{"formula": "tetragonal Rb2CuVO4", "sg": "No. 81", "xc": "r²SCAN", "volume [Å³/atom]": 18.8}
{"formula": "rhombohedral AgZn2InSe4", "sg": "No. 160", "xc": "r²SCAN+rVV10", "compression modulus [GPa]": 68}
{"formula": "hexagonal Cu3Mg4Fe3Sb2O15", "sg": "No. 189", "xc": "r²SCAN+U", "compression modulus [GPa]": 151}
{"formula": "NiInO3", "sg": "R3", "xc": "r²SCAN+U", "volume [Å³/atom]": 10.9}
{"formula": "tetragonal TiTaBi2", "sg": "No. 100", "xc": "r²SCAN+rVV10", "volume [Å³/atom]": 22.6}
{"formula": "monoclinic Sn3GeTe4", "sg": "No. 8", "xc": "r²SCAN+rVV10", "formation energy per atom [eV atom⁻¹]": -0.22}
{"formula": "monoclinic Cu2Mo2O5", "sg": "No. 14", "xc": "r²SCAN", "calculated energy band gap [eV]": 0.00}
{"formula": "LaAl4Si3", "sg": "P-3", "xc": "PBEsol", "magnetic moment per atom [Bohr magnetons per atom]": 0.00}
{"formula": "monoclinic HfV2O5", "sg": "No. 14", "xc": "r²SCAN+U+rVV10", "largest local moment [μ_B]": 1.48, "μ_0M_s [T]": 0.00, "energetic preference for ferromagnetism over the lowest-lying alternative ordering [meV per magnetic atom]": -10}
{"formula": "trigonal TmPtScO5", "sg": "No. 156", "xc": "r²SCAN", "volume [Å³/atom]": 11.9}
{"formula": "cubic YCr", "sg": "No. 221", "case": "spin-restricted", "xc": "r²SCAN", "D_calc [g cm⁻³]": 5.86, "cohesive energy [eV atom⁻¹]": 2.63, "density of states at the Fermi energy [per eV per atom]": 3.687}
{"formula": "NaRuO2F2", "sg": "P-421c", "xc": "r²SCAN", "volume [Å³/atom]": 12.1}
{"formula": "hexagonal Sr3RuSb3", "sg": "No. 193", "xc": "r²SCAN", "magnetic moment per atom [Bohr magnetons per atom]": 0.00}
{"formula": "Co2SnBr6", "sg": "I4mm", "case": "(112) surface", "xc": "r²SCAN+rVV10", "remark": "perhaps lowered by a distortion", "surface energy per unit area [J/m²]": 0.23}
{"formula": "tetragonal Ba2MnTaO6", "sg": "No. 139", "xc": "r²SCAN+U", "volume [Å³/atom]": 13.5}
{"formula": "Y3MnO6", "sg": "P2/c", "xc": "r²SCAN+U", "formation energy per atom [eV atom⁻¹]": -3.45}